Q: What does r2SCAN+SOC give for In4CuO7 (space group C2/m) (at a pressure of 8 GPa)?
A: The electronic density of states near the Fermi level (within about 0.4 eV) is 0.064 states/eV per atom.

Task: estimate the DFT (PBEsol) result for Zr3HfSb2As2 (space group P-6m2).
Answer: electronic density of states near the Fermi level (within about 0.4 eV) 0.295 states/eV per atom